First-principles data

CdSnPSb (space group I212121), vanadium dopant on a Sn site, site fraction 1/8 / PBEsol / total magnetization of the cell: 0.987 μB / largest atomic spin magnetic moment: 1.123 μB
GaAl4B3N8 (space group Cm), neutral N vacancy (site 5 of 8), 48-atom cell / HLE17 / total magnetization of the cell: 1.004 μB / largest atomic spin magnetic moment: 0.137 μB
ScBi2InO6 (space group R3), Cd dopant on a Sc site, with 25% cadmium / LAK / total magnetization of the cell: 1 μB / largest atomic spin magnetic moment: 0.179 μB
CaLaAuSn (space group F-43m), Sb substituting for Sn, 1 in 8 / r2SCAN (remark: doubtful: the moment doesn't fit the electron count, so bands are partly filled on this k-mesh) / total magnetization of the cell: 1.199 μB / largest atomic spin magnetic moment: 0.053 μB
TaS2 (space group R-3m), Ru dopant on a Ta site, with 25% ruthenium / HSEsol / total magnetization of the cell: 0.525 μB / largest atomic spin magnetic moment: 1.351 μB
MgLuAlO4 (space group R3m), neutral Mg-on-Al antisite, 28-site supercell / HLE17 / total magnetization of the cell: 1 μB / largest atomic spin magnetic moment: 0.134 μB
MgSeO4 (space group I-4), N dopant on an O site, site fraction 1/16 / PBEsol / total magnetization of the cell: 1.001 μB / largest atomic spin magnetic moment: 0.554 μB
Cs2NaBiCl6 (space group Fm-3m), neutral Bi interstitial, 30-atom cell / r2SCAN+D4 (remark: doubtful) / total magnetization of the cell: 0.333 μB / largest atomic spin magnetic moment: 0.068 μB
wurtzite InAs, Ta dopant on an In site, with 6.25% tantalum / r2SCAN / total magnetization of the cell: 1.926 μB / largest atomic spin magnetic moment: 1.024 μB
Hf2ZrS4Se2, vanadium dopant on a Zr site in a sheet, site fraction 1/4 / HSE06 / total magnetization of the cell: 1 μB / largest atomic spin magnetic moment: 1.088 μB
Co3CuAu5In6 (space group Cm), small pair separation / PBEsol (remark: doubtful) / total magnetization of the cell: 5.043 μB
RbScF2Cl2 (space group P4/mmm), neutral missing Cl atom, 24-site supercell / LDA / total magnetization of the cell: 1.001 μB / largest atomic spin magnetic moment: 0.308 μB